DFT results

We ran r2SCAN meta-GGA on cobalt rhodium nickel phosphide (Co2RhNiP2) (P-62m) (+2% axial strain along [0001] at fixed cross-section) and found that its net magnetization is 0.27 μ_B/atom.